Calculated properties

When the Zn–Cu complex (Zn_Al–Cu_i) in corundum (aluminum oxide) (most stable configuration of each charge state) is calculated with r2SCAN meta-GGA (remark: not checked against measurements), the relaxation volume in charge state 0 is 16.2 Å³, the slope of the defect formation energy versus biaxial strain in the (001) plane (tensile positive) for charge state 0 is -385 meV/% and the ∂E_form/∂ε for [100] uniaxial loading with free lateral relaxation, tensile strain positive, charge 0 is -136 meV/%. We ran DD-r2SCAN on the F–La complex (FO–LaHf) in ferroelectric orthorhombic hafnia (most stable configuration of each charge state) (remark: not checked against measurements) and found that its V_rel (q = -2, EF = VBM) is 16.4 Å³, its ΔV_rel (q = -2, EF = EC) is 12.8 Å³, its dE_f/dε_∥ ((001) biaxial strain, tension positive, charge state -2, EF = E_VBM) is -216 meV/% and its strain coefficient of the formation energy for uniaxial stress along [100], tension positive, charge state q = -2, EF = VBM is -53 meV/%.